rev-vdW-DF2//r2SCAN+rVV10 run on clean (110) facet of W, reaction SiH(NMe2)3 → Si(NMe2)3* + H* (SiH(NMe2)3 = tris(dimethylamino)silane) at a full inhibitor layer of aniline (bound by aniline → C6H6N* + ½ H2; 2.7 per nm²), less one molecule per cell,, supercell area of 1.48 nm² (remark: not checked against measurements) finished: ΔE‡ relative to the separated reactants = -0.36 eV, activation energy from the adsorbed state = 0.57 eV, energy change of reaction from isolated reactants to adsorbed products = -0.77 eV
transition-state theory on HSE06-D3(BJ)//r2SCAN+rVV10 run on a-Si3N4 slab terminated by NH2 (4.3 nm⁻²) and NH (4.3 nm⁻²), HfCl4 adsorbed on a full inhibitor layer of phenol (bound by phenol → C6H5O* + H*; 1.7 per nm²), less one molecule per cell,, supercell area of 1.16 nm² (remark: not checked against measurements; one patch of a glass that a learned potential made; the slab has a lower form; with estimated vibrations) finished: Arrhenius activation energy of molecular desorption at 250 °C = 2.24 eV, common logarithm of k_des in s⁻¹ for the molecularly adsorbed species leaving intact at 150 °C = -7.9, common logarithm of k_des in s⁻¹ for the molecularly adsorbed species leaving intact at 250 °C = -2.8, common logarithm of k_des in s⁻¹ for the molecularly adsorbed species leaving intact at 350 °C = 0.6
r2SCAN+rVV10 run on amorphous HfO2 surface bearing 6.7 OH groups per nm², reaction [C4H9S]* + Y(MeCp)3 → MeCp* + [C4H9S]Y(MeCp)2 (Y(MeCp)3 = tris(methylcyclopentadienyl)yttrium) at a full inhibitor layer of butanethiol (bound by BuSH + OH* → C4H9S* + H2O; 3.3 per nm²), less one molecule per cell,, supercell area of 1.19 nm² (remark: not checked against measurements; one patch of a glass that a learned potential made; the separated products may be too high) finished: net reaction energy with reactants and products at infinite separation = 1.83 eV
transition-state theory on r2SCAN+rVV10 run on methylated amorphous SiO2 (a model of SiOCH), with 2.8 Si-CH3 and 1.4 OH per nm², carrying the product of O-H* + WCl5 → O-WCl4* + HCl, reaction WCl4* + H2 → WHCl3* + HCl, 1.45 nm² cell, gas at 10 Pa (remark: not checked against measurements; one patch of a glass that a learned potential made; the reference surface relaxed to a lower form; the slab may have a lower form) finished: log10 of the net turnover frequency in s⁻¹ at 150 °C, neglecting competing reactions = -8.8, log10 of the net turnover frequency in s⁻¹ at 250 °C, neglecting competing reactions = -6.6, log10 of the net turnover frequency in s⁻¹ at 350 °C, neglecting competing reactions = -5.2, log10 of the net turnover frequency in s⁻¹ at 450 °C, neglecting competing reactions = -4.1
r2SCAN+rVV10 run on amorphous Ta2O5 with 4.7 OH per nm², MoO2Cl2 adsorbed on a full inhibitor layer of acetylacetone (enol) (bound by Hacac + OH* → C5H7O2* + H2O; 3.1 per nm²), 1.27 nm² cell (remark: one patch of a glass that a learned potential made; the adsorbed precursor has a lower state, perhaps behind a barrier; the slab has a lower form) finished: d_min(Mo_molecule–O_surface) = 2.19 Å, h(Mo) of the precursor above the uppermost heavy atom of the unperturbed layer = -1.7 Å, q_Bader of the adsorbed molecule = -0.16 e
transition-state theory on rev-vdW-DF2//r2SCAN+rVV10 run on clean (110) facet of Mo, reaction MoF6 → MoF4* + F* + F* at a full inhibitor layer of aniline (bound by aniline → C6H6N* + ½ H2; 2.6 per nm²), in-plane cell area 1.54 nm², pressure of the gas 10 Pa (remark: not checked against measurements; each molecule is taken to wait as the bound ion; the adsorbed precursor is ionized, so this holds only at about one per cell; the inhibitors move aside, over an unknown barrier; with estimated vibrations) finished: Arrhenius activation energy for reaction from the adsorbed state (400 °C) = 1.35 eV, decadic logarithm of the rate coefficient in s⁻¹ for reaction out of the adsorbed state at 400 °C = 2.2, base-10 logarithm of the per-site forward rate in s⁻¹ at 400 °C, assuming no reverse reaction = 2.1
r2SCAN+rVV10 run on amorphous WO3 with 4.1 OH per nm² (a model of tungsten's native oxide), carrying the product of O-H* + Mo(MeCp)(CO)2(NO) → O-Mo(CO)2(NO)* + MeCpH, reaction Mo(CO)2(NO)* + H2 → MoH(CO)2(NO)* + H* (with that H on an atom that held the fragment), supercell area of 1.46 nm² (remark: one patch of a glass that a learned potential made; the precursor's own reaction is doubtful) finished: q_Bader of the reacting O atom at the transition state = -1.19 e, q_Bader of the reacting Mo atom at the transition state = 1.64 e
transition-state theory on optB88-vdW//r2SCAN+rVV10 run on bare (100) face of TiN, reaction Ru(tmm)(CO)3 → Ru(tmm)(CO)2* + CO* (Ru(tmm)(CO)3 = tricarbonyl(trimethylenemethane)ruthenium) at a full inhibitor layer of p-toluidine (bound by toluidine → C7H8N* + ½ H2; 5.6 per nm²), less one molecule per cell,, in-plane cell area 1.78 nm², pressure of the gas 10 Pa (remark: not checked against measurements; from a constrained structure, not a true saddle; with estimated vibrations) finished: log10 of the fraction of impinging molecules that react at 250 °C = -49.0
transition-state theory on r2SCAN+rVV10 run on clean (111) facet of Pt, reaction Ru(tmm)(CO)3 → C7H5O3Ru* + H* (by C-H scission; Ru(tmm)(CO)3 = tricarbonyl(trimethylenemethane)ruthenium) at a full inhibitor layer of pyridine (bound by pyridine → C5H4N* + ½ H2; 4.2 per nm²), less one molecule per cell,, in-plane cell area 1.67 nm², pressure of the gas 10 Pa (remark: not checked against measurements; from a constrained structure, not a true saddle; the inhibitors move aside, over an unknown barrier; the rate leaves out the wait in a deeper state, so may be far too fast; the top may be a constrained point on the way into the layer; with estimated vibrations) finished: Arrhenius activation energy for reaction from the adsorbed state (250 °C) = 0.60 eV, log10 A (s⁻¹), reaction from the adsorbed state, 250 °C = 12.1, decadic logarithm of the rate coefficient in s⁻¹ for reaction out of the adsorbed state at 250 °C = 6.3, log10 of the back-reaction rate constant in s⁻¹ at 250 °C = -6.4, log10 of the fraction of impinging molecules that react at 250 °C = -6.4
r2SCAN+rVV10 run on amorphous MoO3 with 4.1 OH per nm² (a model of molybdenum's native oxide), carrying the product of O-H* + Ru(tmm)(CO)3 → O-Ru(CO)3(tmm·H)*, reaction Ru(CO)3(tmm·H)* + H2 → RuH(CO)3* + tmm·H2, supercell area of 1.46 nm² (remark: not checked against measurements; one patch of a glass that a learned potential made) finished: activation energy from the adsorbed state = 1.41 eV, ΔE‡ relative to the separated reactants = 1.16 eV, energy change of reaction from isolated reactants to adsorbed products = -0.47 eV, net reaction energy with reactants and products at infinite separation = 0.39 eV, energy required to desorb the gaseous product = 0.85 eV
HSE06-D3(BJ)//r2SCAN+rVV10 run on amorphous Al2O3 surface bearing 7.2 OH groups per nm², MoO2Cl2 adsorbed on a full inhibitor layer of trimethoxy(phenyl)silane (bound by SiPh(OMe)3 + H* → SiC8H11O2* + CH4O; 1.8 per nm²), supercell area of 1.11 nm² (remark: not checked against measurements; one patch of a glass that a learned potential made; the slab has a lower form) finished: molecular adsorption energy (negative if bound) = -0.93 eV
transition-state theory on r2SCAN+rVV10 run on bare β-Mo2N(001), reaction SiMe3(NMe2) → SiMe3* + NMe2* (SiMe3(NMe2) = (dimethylamino)trimethylsilane), in-plane cell area 1.44 nm², pressure of the gas 10 Pa (remark: this method missed its lab check on sticking probabilities; r2SCAN+rVV10's magnetism here may be an artefact; the path was followed in a higher electronic state; the slab has a lower form; with estimated vibrations) finished: log10 A (s⁻¹), reaction from the adsorbed state, 250 °C = 12.3, decadic logarithm of the rate coefficient in s⁻¹ for reaction out of the adsorbed state at 250 °C = 3.7
optB88-vdW//r2SCAN+rVV10 run on clean (0001) facet of Ru, reaction [C6H6N]* + Si(OH)(OtBu)3 → OH* + [C6H6N]Si(OtBu)3* (Si(OH)(OtBu)3 = tris(tert-butoxy)(hydroxy)silane) at a full inhibitor layer of aniline (bound by aniline → C6H6N* + ½ H2; 1.9 per nm²), supercell area of 1.57 nm² (remark: not checked against measurements; an unconfirmed saddle) finished: ΔE‡ relative to the separated reactants = -0.19 eV, activation energy from the adsorbed state = 1.53 eV
r2SCAN+rVV10 run on OH-terminated hexagonal La2O3(0001) at a coverage of 10.0 OH nm⁻², tricarbonyl(trimethylenemethane)ruthenium adsorbed on a full inhibitor layer of butanethiol (bound by BuSH + OH* → C4H9S* + H2O; 5.8 per nm²), supercell area of 1.20 nm² (remark: the slab has a lower form; the surface has many forms, and lower ones may exist) finished: shortest distance from the molecule's O to an inhibitor's H = 2.57 Å, h(Ru) of the precursor above the uppermost heavy atom of the unperturbed layer = 2.9 Å, q_Bader of the adsorbed molecule = -0.01 e
transition-state theory on optB88-vdW//r2SCAN+rVV10 run on clean (100) facet of Cu, reaction Hf(NMe2)4 → C8H23HfN4* + H* (by C-H scission; Hf(NMe2)4 = tetrakis(dimethylamido)hafnium) at a full inhibitor layer of butanethiol (bound by BuSH → C4H9S* + ½ H2; 5.9 per nm²), less one molecule per cell,, in-plane cell area 1.01 nm², pressure of the gas 10 Pa (remark: not checked against measurements; a higher saddle may lie on the way; the reference layer relaxed to a lower form; with estimated vibrations) finished: Arrhenius activation energy for reaction from the adsorbed state (250 °C) = 2.67 eV, decadic logarithm of the rate coefficient in s⁻¹ for reaction out of the adsorbed state at 250 °C = -15.9, log10 of the fraction of impinging molecules that react at 250 °C = -27.0
optB88-vdW//r2SCAN+rVV10 run on clean C54-TiSi2(001) surface, reaction C5H13O2Si* + H2 → C5H14O2Si + H* at a full inhibitor layer of trimethoxy(propyl)silane (bound by Si(nPr)(OMe)3 → SiC5H13O2* + CH3O*; 1.3 per nm²), supercell area of 1.57 nm² (remark: r2SCAN+rVV10 missed its lab check on layers' densities and losses; the slab has a lower form) finished: energy change of reaction from isolated reactants to adsorbed products = 0.30 eV, net reaction energy with reactants and products at infinite separation = 2.05 eV, energy required to desorb the gaseous product = 1.76 eV
transition-state theory on r2SCAN+rVV10 run on bare cubic TaN(100), distorted, reaction HfCp2Cl2 → Hf(C5H5)Cl2* + C5H5* (HfCp2Cl2 = dichlorobis(cyclopentadienyl)hafnium), 1.54 nm² cell, gas at 10 Pa (remark: this method missed its lab check on sticking probabilities; a higher saddle may lie on the way; a structure isn't fully relaxed; its electronic state is in doubt; the ideal slab's distortion is peculiar to this cell; the product can fall back, so it assumes a further step that takes 1 s; the saddle covers only part of the step; with estimated vibrations) finished: log10 of the net turnover frequency in s⁻¹ at 150 °C, neglecting competing reactions = 2.7, log10 of the net turnover frequency in s⁻¹ at 250 °C, neglecting competing reactions = 2.2, log10 of the net turnover frequency in s⁻¹ at 350 °C, neglecting competing reactions = 1.8, log10 of the net turnover frequency in s⁻¹ at 450 °C, neglecting competing reactions = 1.6
transition-state theory on rev-vdW-DF2//r2SCAN+rVV10 run on hydroxylated monoclinic ZrO2(-111), with 4.5 bridging OH per nm², carrying the product of O-H* + RuCpEt(CO)2 → O-RuEt(CO)2* + CpH, reaction RuEt(CO)2* + H2 → RuH(CO)2* + C2H6, 1.33 nm² cell, gas at 10 Pa (remark: not checked against measurements; a higher saddle may lie on the way; the reference surface relaxed to a lower form) finished: Arrhenius activation energy for reaction from the adsorbed state (250 °C) = 0.69 eV, decadic logarithm of the rate coefficient in s⁻¹ for reaction out of the adsorbed state at 250 °C = 3.0, log10 of the back-reaction rate constant in s⁻¹ at 250 °C = -0.4, log10 of the fraction of impinging molecules that react at 250 °C = -9.7
optB88-vdW//r2SCAN+rVV10 run on wurtzite CoO(0001) with 5.7 bridging OH per nm² (a model of cobalt's native oxide), tricarbonyl(trimethylenemethane)ruthenium adsorbed on a full inhibitor layer of butylphosphonic acid (bound by BuPO3H2 → PC4H10O3* + H*; 2.8 per nm²), 1.40 nm² cell (remark: not checked against measurements; this method nearly closes the oxide's gap) finished: molecular adsorption energy (negative if bound) = -0.86 eV
HSE06-D3(BJ)//r2SCAN+rVV10 run on hydroxylated (0001) face of hexagonal wurtzite ZnO with OH in bridging positions at 5.6 groups per nm², tetrakis(dimethylamido)hafnium adsorbed on a full inhibitor layer of butanethiol (bound by BuSH + OH* → C4H9S* + H2O; 5.5 per nm²), less one molecule per cell,, supercell area of 1.44 nm² (remark: not checked against measurements; the polar slab has an unscreened field) finished: molecular adsorption energy (negative if bound) = -0.57 eV
transition-state theory on rev-vdW-DF2//r2SCAN+rVV10 run on Cu2O(100) with 5.6 bridging OH per nm² (a model of copper's native oxide), carrying the product of Ru(cymene)(chd) → C16H21Ru* + H* (by C-H scission, and then H2O leaves to the gas, taking the surface's OH with it), reaction Ru(cymene)(C6H7)* + H2 → RuH(C6H7)(cymene·H)*, 1.43 nm² cell, gas at 10 Pa (remark: not checked against measurements; a lower path may exist; the precursor's own reaction is doubtful; the product can fall back, so it assumes a further step that takes 1 s; with estimated vibrations) finished: log10 of the net turnover frequency in s⁻¹ at 150 °C, neglecting competing reactions = -22.8, log10 of the net turnover frequency in s⁻¹ at 250 °C, neglecting competing reactions = -20.4, log10 of the net turnover frequency in s⁻¹ at 350 °C, neglecting competing reactions = -18.7, log10 of the net turnover frequency in s⁻¹ at 450 °C, neglecting competing reactions = -17.6
r2SCAN+rVV10 run on bare CoSi2(111), ending in a Si-Co-Si trilayer, reaction Ru(tmm)(CO)3 → Ru(tmm)(CO)2* + CO* (Ru(tmm)(CO)3 = tricarbonyl(trimethylenemethane)ruthenium) at a full inhibitor layer of aniline (bound by aniline → C6H6N* + H*; 3.6 per nm²), 1.10 nm² cell (remark: not checked against measurements; a structure isn't fully relaxed; from a constrained structure, not a true saddle; the true top may be higher) finished: ΔE‡ relative to the separated reactants = 1.40 eV, activation energy from the adsorbed state = 2.02 eV, transition-state destabilization by the inhibitor (positive if raised), inhibited minus uninhibited surface at their respective best sites = 3.39 eV